DFT results

r2SCAN+rVV10 predicts that Cd3Bi2OF10 (Pm, no. 6) has a magnetization M of 0.00 Bohr magnetons per atom.
BEEF-vdW gives the Er-Pd-Pt compound Er6Pd2Pt (P-62m, no. 189) (remark: 4f moments left out) a magnetization M of 0.00 Bohr magnetons per atom.
r2SCAN gives the (131) facet of magnesium zirconium tantalum carbide MgZr2Ta3C6 (C2/m, no. 12) (remark: on (131), next to C and Zr) a r2SCAN activation energy for H2 dissociation from the gas phase of 0.33 eV, a dissociation barrier of adsorbed H2 (r2SCAN) of 0.50 eV, a DFT-r2SCAN transition-state energy for bond cleavage in H2 of 0.33 eV and a r2SCAN energy of H2 fragments coadsorbed on neighboring sites of 0.10 eV.
r2SCAN+rVV10 predicts that Y7CaSi8Te24 (R3, no. 146) has a K0 of 24 GPa.
r2SCAN+rVV10 predicts that the (11-20) surface of NaSnP (R3m) has an ionisation energy of 3.99 eV.
r2SCAN+rVV10 predicts that Na4W5S20 (P1) has a density of 4.21 g/cm^3, an energy relative to competing phases of 52 meV/atom and an energy of cohesion of 4.44 eV/atom.
r2SCANh predicts that Cu16Ga7SnB8PS31 (P1) has a magnetization M of 0.00 Bohr magnetons per atom.
r2SCAN predicts that the (0001) facet of Li-Cu compound LiCu3 (P6_3/mmc, no. 194) has a surface energy σ of 1.23 J m⁻².
PBE0 gives Be2Au4O5(OH)3F3 (P21/m) an atomic volume of 11.0 Å³/atom.
r2SCAN+rVV10 gives KHf20HTe8 (P1) an atomic volume of 24.5 Å³/atom.
r2SCAN+U predicts that Ni3Bi7LiSeO24 (P2, no. 3) has an atomic volume of 12.2 Å³/atom.
r2SCAN+rVV10 gives Cs20Ag8BiCu2Ta9Te40 (F222) a density of 5.50 g/cm^3 and an energy of cohesion of 3.61 eV/atom.
r2SCAN gives the iron aluminum boride Fe5AlB4 (Pmmm, no. 47) (element: Al) a γ (most stable face and termination) of 2.35 J m⁻², an electron work function for the energetically most favorable surface orientation and termination of 4.91 eV and an Al fraction of the lowest-energy surface in top view of 13 %.
r2SCAN+rVV10 gives Nb3SeS4 (P-6m2, no. 187) an E_form of -1.18 eV/atom.
r2SCAN gives the barium titanium nitride BaTiN2 (P4/nmm, no. 129) an atomic volume of 16.0 Å³/atom.
r2SCAN+rVV10 gives the (201) surface of Co3Ta2Te10 (C2/m) (no spin) a surface energy σ of 0.31 J m⁻².
r2SCAN gives the scandium vanadium carbide Sc2V3C4 (I4/m, no. 87) an E_form of -0.64 eV/atom.
r2SCAN+rVV10 predicts that CsZr3InBi4 (P6/mmm) has a density of 7.45 g/cm^3, an energy relative to competing phases of 185 meV/atom, an energy of cohesion of 3.82 eV/atom and a N(EF) of 0.62 per eV per atom.
r2SCAN gives the H interstitial in lutetium niobium carbide Lu6Nb3C8 (P1, no. 1) a binding energy Eb of one inserted H atom of 1.16 eV, an excess volume of the cell with one added H atom over the pristine cell of -1.0 Å³ and a change in total magnetic moment of the cell on adding one H atom of -0.85 Bohr magnetons.
the study of adsorption in HSE06 (starting from r2SCAN's structures) predicts that the (021) facet of La-Pd-Ga compound La2Pd4Ga3 (Cmce, no. 64) has an Ead of H using HSE06 of -0.62 eV, a HSE06 adsorption energy of CO of -1.35 eV and a HSE06-calculated ΔE_H* − ΔE_CO* of 0.74 eV.
r2SCAN gives the (21-32) facet of Zr5Si3C (P6_3/mcm, no. 193) a surface energy σ of 2.11 J m⁻².
r2SCAN predicts that Ti4MoSi4 (P41212) has an atomic volume of 14.8 Å³/atom.
r2SCAN predicts that sodium antimony disulfide (NaSbS2) (R3, no. 146) has a density of 3.12 g/cm^3, an energy relative to competing phases of 94 meV/atom and an energy of cohesion of 3.10 eV/atom. Experimentally, NaSbS2 (β, NaCl type, high-temperature modification, Fm-3m) has a density of 3.6 g/cm³ (X-ray density).
r2SCAN gives the (100) facet of rhodium indium gallium telluride Rh3In5GaTe (Fmm2, no. 42) (remark: on (100), C next to Rh, O to In and Rh) a r2SCAN energy of CO2 fragments coadsorbed on neighboring sites of 0.16 eV.
r2SCAN predicts that the iridium aluminum silicide IrAlSi (F-43m, no. 216) has a density of 8.65 g/cm^3, an energy relative to competing phases of 66 meV/atom, an energy of cohesion of 5.79 eV/atom and a N(EF) of 0.52 per eV per atom.
r2SCAN gives the (01-12) surface of Zr2WOs3 (R-3m) a surface energy σ of 2.78 J m⁻².
HSE06 predicts that BeGeN2 (Pmc21) has a HSE06 minimum same-k energy spacing from the lowest conduction band to the next near the conduction band minimum (up to 5 eV) of 1.27 eV.
r2SCAN+rVV10 gives selenium dioxide (SeO2) (I4/m, no. 87) a G of 8 GPa and an elastic modulus of 19 GPa.
r2SCAN+rVV10 predicts that Rh12InSb10Se13 (P3, no. 143) has a magnetization M of 0.00 Bohr magnetons per atom.
r2SCAN gives the (310) facet of antiperovskite manganese nickel nitride a surface energy σ of 1.61 J m⁻².
HSE06 predicts that Cs3BS3 (P2_1/c, no. 14) has a calculated band-gap energy of 3.53 eV.
r2SCAN predicts that the (10-11) facet of lanthanum nickel antimonide LaNiSb (P6_3/mmc, no. 194) (nonmagnetic calculation) has a WF of 3.17 eV.